DFT results

At the rVV10 level, the neutral point defect Geᵢ in Sn₃GeO₈ in Cm (36 atoms per supercell) (remark: doubtful: a label or description may not fit the structure that was computed) shows a M_tot per cell of 0.001 Bohr magnetons and a maximum local spin moment of 0.001 Bohr magnetons.

According to GGA-PBEsol, the (010) surface of In5Cl3I2 in C2/m (7.2 Å film) (remark: doubtful: the cell's symmetry or starting geometry may have kept it from a lower structure) has a calculated smallest direct gap of 1.038 eV.

According to r2SCAN+rVV10, a neutral Mg vacancy (site 1 of 2) in Mg2Sn3ZnO6 in Pm (24-atom cell, from the pure elements) (remark: doubtful: it includes the strain energy of another functional's geometry) has an E_f of 6.22 eV.

According to HSE, La₄AgZn₂Al in R-3m has a density of electronic states g(E) within roughly 0.4 eV on either side of the Fermi level of 0.772 states/eV per atom.

According to HSE, the point defect Pb_Al in high-temperature hexagonal BaAl₂O₄ (25% Pb substitution) has an a of 5.466 Å, a c-axis lattice parameter of 8.749 Å, a mean dopant–neighbour distance over the 4 closest atoms of 2.172 Å and a ΔV_atom/V_atom of 8.540 %.

At the r²SCAN level, the point defect Pb_Sc (next to 5 Bi and 1 Sb) in Sc₄SbBi₃ in P2/c (12.5% Pb substitution) shows a density of electronic states g(E) within roughly 0.4 eV on either side of the Fermi level of 0.275 states/eV per atom.

According to GGA-PBEsol, the K₂Na₂ThO₄(0 0 1) surface in C2/m (film thickness 21.3 Å) has a surface energy per unit area of 0.30 J/m^2.

According to r²SCAN, the Pd₂Au(0 0 1) surface in C2/c (film thickness 9.2 Å) has a density of electronic states g(E) within roughly 0.2 eV on either side of the Fermi level of 1.624 states/eV per atom.